Calculated properties

We ran PBEsol on HSE06 geometries on Ti on the Hf site paired with C on the O site (TiHf–CO) in HfO2 (space group Pca21, #29) (charge +1, spin 1/2, on the O site with 3 Hf at a mean 2.10 Å, about C1 symmetry, nucleus: Hf with 7 O at 2.09 to 2.27 Å, 3.11 Å from the atom with the most spin) (remark: hardly checked against measurements for such a metal; this charge is never the stable one; the electron may be partly the host's own; the isotropic part lacks core polarization) and found that its Hf-177 isotropic HFCC is 21.3 MHz and its ¹⁷⁷Hf anisotropic hyperfine parameter b (A∥ = a + 2b) is 1.71 MHz.
When bulk diffusion of H in Ru is calculated with rev-vdW-DF2 (remark: the same calculation in r2SCAN missed its lab check), the total activation energy for diffusion is 0.50 eV.
When interstitial Mn at the perfect 60° dislocation in Si (space group Fd-3m, #227) (Burgers vector 1/2⟨110⟩, line along ⟨110⟩, glide plane (111), core structure: glide set, with a 5/7 ring and its core atoms paired along the line, one defect per 15.4 Å of line) is calculated with r²SCAN, the d_NN(Mn) at the dislocation core, q = +1 is 2.40 angstrom, the Löwdin charge on Mn at the dislocation core in charge state +1 is 0.92 e, the Hirshfeld moment on the Mn atom at the dislocation core (q = +1) is 3.80 μ_B, the distance of the lowest-energy site from the dislocation core centre, charge state +1 is 1.7 angstrom and the excess Voronoi cell volume in the defect-free core at its preferred segregation site (charge state +1) is 3.6 %.
We ran r²SCAN+rVV10 on the etch step (*N)2(*NH)GaBr → the surface without it + GaBr(g) (GaBr leaving; once the site has reacted with 1 HBr) on bare (10-10)-oriented GaN substrate (0.99 nm² slab model) and found that its ZPE correction to the reaction energy, separated products is -0.11 eV.
When a C atom (bonded to 2 H, C and Al; one of 3 alike) of intact adsorbed Al(iBu)3 on hydroxylated α-Al2O3(0001) surface with 15.3 bridging OH groups per nm² (adsorbed at an areal density of 0.73/nm²) is calculated with PBEsol ΔSCF on r²SCAN+rVV10 geometries (remark: not checked against measurements), the core-level C 1s binding-energy shift (relative to C bonded to 2 H, C and Al in gaseous Al(iBu)3) is -1.62 eV.
When Ta on the Zr site paired with Si on the Zr site (TaZr–SiZr) in monoclinic ZrO2 (space group P21/c, #14) (charge 0, spin 1/2, about C1 symmetry, nucleus: O with 1 Si at 1.66 Å and 2 Zr at 2.14 to 2.20 Å, 1.66 Å from the atom with the most spin) is calculated with r²SCAN on HSE06 geometries (remark: this charge is never the stable one; in a test radical the isotropic part was over 25% off the all-electron value), the ¹⁷O isotropic hyperfine coupling constant is -65.6 MHz and the ¹⁷O dipolar hyperfine coupling T (A∥ = a_iso + 2T) is -8.56 MHz.
When the gas-phase formation of Sc(SiCl3)Cl2 and SiCl4 from ScCl3 and Si2Cl6 by silylation is calculated with CCSD(T)//ωB97X-D3(BJ) (remark: not checked against measurements; an atom bridges the metal and another atom in the product), the ΔH_r(T = 298 K) is 55.9 kJ/mol.
When the oxidation of the Si–Ge bond in SiGe (modeled by the cluster SiH(GeH3)(OH)-GeH3) by H2O2 combined with HCl in aqueous solution (+3 explicit H2O, [preassociated etchant] = 1 M, stepwise oxidation) is calculated with ωB97M-V/SMD//B3LYP-D4 (remark: this method missed its lab check; ωB97M-V's barriers for Ge and SiGe are far above those from measured etch rates), the ΔG‡ at 25 °C (maximum rise in G from the reactants or any prior minimum) is 93.3 kJ/mol and the lg(k/s⁻¹) per bond from Eyring theory at 25 °C and c(preassociated etchant) = 1 mol/L is -3.6.
When an In atom (neighbours O at 2.11, 2.16, 2.17, 2.19, 2.22 and 2.25 Å; nearest metal In at 3.17 Å) in amorphous InZnO_x (In/Zn = 2/1) (quenched structure 7, no defects) is calculated with r²SCAN ΔSCF (remark: not checked against measurements; a learned potential made the glass), the In 3d XPS binding energy shift vs. the mean over In atoms in the defect-free film is -0.32 eV.
We ran r²SCAN+rVV10 with PBEsol's Born charges and ε∞ on a (111)-stacked superlattice of perovskite-structured BaTiO3 and BaSnO3 (stress-free R-3m phase, 2/2 cation-plane repeat, pseudocubic a ≤ b ≤ c, monodomain, clamped (constant strain) at 0 K) (remark: this method missed its lab check; its symmetry isn't settled) and found that its static relative permittivity ε_r (lowest principal value) is 39.1, its middle eigenvalue of the static dielectric tensor is 4280 and its largest principal static dielectric constant is 4280.
We ran HSE on an O vacancy paired with F on the O site (VO–FO) in low quartz (SiO2) (net magnetization 0 μB (q = +3), 1 μB (q = +2), metastable geometry for q = +2) (remark: one charge is never the lowest (negative U); the pair isn't bound at some charges; an unsure charge correction; one vibration describes it poorly; from an extrapolated curve; such values missed their lab check) and found that its electron–phonon coupling strength (Huang–Rhys factor) in charge state +2, from the geometry of charge state +3 is 180.
When Mo migration by the vacancy mechanism in Ru2Al3 (space group I4/mmm) (on Ru's site, paired with a vacancy of Ru, rich limits set by the pure elements or spontaneous vacancies, ignoring other compounds) is calculated with r²SCAN (remark: this method missed its lab check; an upper bound; diffusion in real samples may be far faster), the diffusion activation energy at the equilibrium vacancy concentration under Ru-rich conditions is 5.56 eV and the diffusion activation energy at the equilibrium vacancy concentration under Al-rich conditions is 3.64 eV.
We ran r²SCAN with a full core hole on an O atom (neighbours Ga at 1.86 Å (which has 4 O), Ga at 1.89 Å (4 O), In at 2.17 Å (4 O); 2.4 Å from the defect) at an O vacancy (charge 0; the missing O was bonded to 2 In and 1 Ga; nearest metals In at 1.4 Å, In at 2.3 Å, Ga at 2.4 Å, In at 3.1 Å and Zn at 3.2 Å) in amorphous phase of InGaZnO4 (3 K/ps quench) (remark: such values missed their lab check; a learned potential made the glass) and found that its E_onset(with defect) − E_onset(without defect) for the same atom's O K-edge absorption is -0.35 eV and its O K-edge NEXAFS centroid shift referenced to the same atom without the defect is 0.17 eV.
We ran r²SCAN on migration of the Pd interstitial in hexagonal GeO2 (path: the lowest for long-range travel along one line, charge +2) (remark: not checked against measurements) and found that its diffusion energy barrier is 0.89 eV.
We ran r²SCAN+rVV10//rev-vdW-DF2 on the reaction SiH3CH3* → SiH2CH3* + H* on Si-terminated NiSi2(111) precovered with 7.8 CO per nm² (lateral cell area: 1.15 nm²) (remark: the same calculation in rev-vdW-DF2 missed its lab check on clean surfaces' barriers; an adsorbed state may be short-lived; the layer has a lower arrangement that the search missed; the surface itself rearranges; the layer is metastable) and found that its E_a from the adsorbed reactant is 0.51 eV.
We ran rev-vdW-DF2 on the reaction Rh(EtCp)(cod)* → Rh(cyclo[C(CHCH3)CHCHCHCH])(cod)* + H* on Rh(211) precovered with 7.9 NH per nm² (1.78 nm² cell, cod: 1,5-cyclooctadiene) (remark: this method missed its lab check on clean surfaces' barriers; it binds differently on the clean surface) and found that its transition-state destabilization relative to the clean surface, both energies referenced to the gas (positive = less stable) is 2.52 eV.
We ran r²SCAN+rVV10 on one Xe atom on free-standing monolayer h-BN with a 13-atom hole (the three rings about one B) whose 9 rim atoms each carry one H (in its physisorption well) and found that its absolute height relative to the sheet midplane is 1.51 angstrom, its in-plane offset d_∥ relative to the defect center is 0.20 angstrom, its QTAIM charge of Xe is 0.02 e, its minimum Xe(guest)–H(sheet) distance is 3.27 angstrom, its maximum atomic displacement Δr_max within the membrane is 0.10 angstrom and its total magnetic moment μ_tot (spin contribution) is 0.00 μ_B.
We ran HSE on a Ga dangling bond (backed by two As and one O) with Si in place of the Ga near the interface of Al2O3 on Ga-terminated GaAs(001) (0.5 Å into the GaAs from interface 2, the lower cation-terminated (001) face of GaAs against Al2O3) (remark: one site in one model; this method missed its lab check) and found that its isotropic 29Si hyperfine parameter at the most spin-polarized atom in charge state -1 is -58.1 MHz.
When the band of the torsion of CH3 bonded to N (mixed with the skeletal bend at Ti bonded to three Ir and three N; 5 modes per cell) at the reacting site after the step Ti(NMe2)4 → Ti(NMe2)3* + NMe2* on clean Ir(111) surface (A_cell = 1.0 nm²) is calculated with GGA-PBEsol (remark: not checked against measurements; the product may have lower forms), the IR intensity per cell with the field normal to the surface is 7.3 km/mol.
When B bound to the N vacancy in ZrN (space group Fm-3m, #225) (boron with 6 Zr in its first coordination shell) is calculated with r²SCAN (remark: not checked against measurements), the interstitial B–vacancy binding energy without zero-point correction (positive = attractive) is 4.72 eV and the binding energy E_b between the vacancy and the B interstitial (zero-point vibrations included, positive if binding is favourable) is 4.73 eV.
When an interstitial S atom (S_i) in TiC (space group Fm-3m, #225) (most stable site, S replaces C and kicks it off its lattice site, S bonded to 6 Ti, displaced C off-lattice) is calculated with r²SCAN, the S LVM energy (lowest of 3 modes, fixed host) is 51 meV, the ħω_2 of S in the frozen host (ω_1 ≤ ω_2 ≤ ω_3) is 54 meV and the energy of the highest of the three local vibrational modes of S in a frozen host lattice is 54 meV.
We ran HSE06 ΔSCF on r²SCAN+rVV10 geometries on an O atom (bonded to H and O, and to Si of the surface) of intact adsorbed H2O2 on clean β-Si3N4(0001) surface (adsorbed at an areal density of 0.67/nm²) (remark: its lab check passed, but had no case like this; the surface is metastable, as it has a lower form; at best metastable, as a reacted form is lower; less sure, as electrons probably drifted into a level that the hole pulls down) and found that its E_B(O 1s) (adsorbate-free surface E_vac = 0, calibrated to one experimental line) is 541.31 eV.
We ran HSE on C on the Al site (CAl) in 2H-AlN (M_tot = 1 μ_B at q = +2, M_tot = 0 μ_B at q = +1) (remark: one vibration describes it poorly; such values missed their lab check) and found that its ħω_eff, charge state q = +2, along the +2/+1 configuration coordinate is 51 meV, its electron–phonon coupling strength (Huang–Rhys factor) in charge state +1, from the geometry of charge state +2 is 17, its ħω_eff, charge state q = +1, along the +2/+1 configuration coordinate is 78 meV and its emission linewidth at 0 K for electron capture by the +2 charge state is 0.41 eV.
When an F atom (in F2HOTi; bonded to Ti; accepting an H bond from O; one of 2 alike) of the adsorbed product of the step O-TiF3* + H2O → O-TiF2(OH)* + HF (earlier: TiF4 binds at O-H and loses F as HF) on hydroxylated anatase TiO2(001), with 4.7 terminal OH per nm² (coverage 0.78 per nm²) is calculated with PBEsol ΔSCF on r²SCAN+rVV10 geometries (remark: its lab check passed, but had no case like this; the real surface's full reconstruction is left out; the product may have lower forms), the E_B(F 1s) (adsorbate-free surface E_vac = 0, calibrated to one experimental line) is 690.01 eV.